Simulation summary

Ta3Nb2Si4C [Imm2]; r2SCAN; density of states within about 0.4 eV of the Fermi energy: 0.567 states/eV per atom
NbTiCN [I4̄m2]; LDA (VWN); density of states within about 0.4 eV of the Fermi energy: 0.343 states/eV per atom
MoTaSe₂Te₂ [P6̄m2], neutral molybdenum antisite on the tellurium site, 24 atoms/cell; rev-vdW-DF2; density of states within about 0.4 eV of the Fermi energy: 0.336 states/eV per atom
Sn₂Au₇Rb₂Cs₂ [R3m]; LAK; density of states within about 0.4 eV of the Fermi energy: 0.243 states/eV per atom
Mo₅Ge₃ [I4/mcm], substitutional indium impurity at the germanium site (next to 2 Ge and 8 Mo), 16.7% In substitution; LDA (VWN); density of states within about 0.4 eV of the Fermi energy: 0.633 states/eV per atom
Ni₂Co₂YB [C222]; PBEsol (remark: doubtful); density of states within about 0.4 eV of the Fermi energy: 1.000 states/eV per atom; degree of spin polarisation around EF: -17.34 %; largest single-site spin moment (m_max): 0.259 μB
ScNbSi [Fmmm], Al substituting for Si, 8.33% Al; PBEsol; density of states within about 0.4 eV of the Fermi energy: 0.665 states/eV per atom
NiAs-type platinum monobismuthide [P6₃/mmc], substitutional tin impurity at the bismuth site, 25% Sn substitution; PBE; density of states within about 0.4 eV of the Fermi energy: 0.457 states/eV per atom
ThB₆ (thorium hexaboride) [Pm3̄m]; MS2; density of states within about 0.4 eV of the Fermi energy: 0.250 states/eV per atom
NbTa₅C₃ [Cm], substitutional vanadium impurity at the tantalum site (site 1 of 5), 10% V substitution; PBEsol; density of states within about 0.4 eV of the Fermi energy: 0.353 states/eV per atom
Z phase (CrNbN), -1.2% biaxial strain in the (001) plane; PBE; density of states within about 0.4 eV of the Fermi energy: 0.372 states/eV per atom
HfTiN2 [P2/m]; PBEsol; density of states within about 0.4 eV of the Fermi energy: 0.376 states/eV per atom
MoB₂ (molybdenum diboride) [P6₃/mmc], substitutional carbon impurity at the boron site (site 2 of 3), 12.5% C substitution; PBE; density of states within about 0.4 eV of the Fermi energy: 0.417 states/eV per atom
ordered Zr₀.₅Ti₀.₅Li [Imma]; PW91; density of states within about 0.4 eV of the Fermi energy: 0.820 states/eV per atom; modulus of rigidity (Hill average): 16.89 GPa; VRH Young's modulus: 43.25 GPa; largest normal-mode wavenumber at the simulation cell's Brillouin-zone center: 361.4 cm⁻¹; mixing energy relative to ZrLi and TiLi in the P4/nmm structure: 15.20 meV/atom; Poisson's ratio νH in the Hill approximation: 0.280
YNi2B2C [I4/mmm], Au substituting for Ni, 25% Au; PBEsol; density of states within about 0.4 eV of the Fermi energy: 0.465 states/eV per atom
Co₂CeSi₂ [I4/mmm], neutral cobalt antisite on the cerium site, 25 atoms/cell; PBEsol; density of states within about 0.4 eV of the Fermi energy: 1.191 states/eV per atom
Cd₃Pd [Pm3̄m], substitutional platinum impurity at the palladium site, 1/8 substitution; PBEsol; density of states within about 0.4 eV of the Fermi energy: 0.324 states/eV per atom
TaSi4C5 [R3m], B substituting for C (site 5 of 5), 5% B; GFN1-xTB (tight binding); density of states within about 0.4 eV of the Fermi energy: 0.348 states/eV per atom
WMoN2 [P63/mmc], under +0.75% of biaxial strain in the (0001) plane (on the ordered crystal's own axes); PBEsol; density of states within about 0.4 eV of the Fermi energy: 0.424 states/eV per atom
Al₃Pd₄Ge [R3]; PBE (remark: doubtful); density of states within about 0.4 eV of the Fermi energy: 0.220 states/eV per atom
Al₃CoRhRu [Amm2], neutral rhodium monovacancy, 24 atoms/cell; LAK; density of states within about 0.4 eV of the Fermi energy: 0.312 states/eV per atom
Hf4N3 [R3m], Zr substituting for Hf (site 2 of 4), 25% Zr; PBE (remark: doubtful); density of states within about 0.4 eV of the Fermi energy: 0.452 states/eV per atom
CaB₃C₃ [R3m], neutral hydrogen in an interstitial position, 28 atoms/cell; r2SCAN; density of states within about 0.4 eV of the Fermi energy: 0.227 states/eV per atom
Ta₃WO₈ [Cmmm]; PBE; density of states within about 0.4 eV of the Fermi energy: 0.444 states/eV per atom
MoW₂N₃ [P6̄m2], substitutional selenium impurity at the nitrogen site (next to 6 W), doped at 1 in 12, biaxially strained by +2% in the (0001) plane; PBE; density of states within about 0.4 eV of the Fermi energy: 0.512 states/eV per atom
A15 GaNb₃ [Pm3̄n]; PBE; density of states within about 0.4 eV of the Fermi energy: 1.308 states/eV per atom
SnRuSrBaO₆ [I4̄]; LDA; density of states within about 0.4 eV of the Fermi energy: 0.401 states/eV per atom; degree of spin polarisation around EF: -65.05 %; largest single-site spin moment (m_max): 1.013 μB
B2 NiGa [Pm-3m], Cu substituting for Ni, 1 in 16; PBE; density of states within about 0.4 eV of the Fermi energy: 0.454 states/eV per atom
WTaS₂Se₂ [P3m1], -2.4% biaxial strain in the (0001) plane; r2SCAN; density of states within about 0.4 eV of the Fermi energy: 0.343 states/eV per atom
TiB [Pnma], Hf substituting for Ti, 25% Hf; SCAN; density of states within about 0.4 eV of the Fermi energy: 0.495 states/eV per atom
GeSi₃C₃Sn [R3m], neutral silicon monovacancy (site 3 of 3), 32 atoms/cell; r2SCAN; density of states within about 0.4 eV of the Fermi energy: 0.137 states/eV per atom
PtHfSe₂Te₂ [P3m1]; LDA; density of states within about 0.4 eV of the Fermi energy: 0.223 states/eV per atom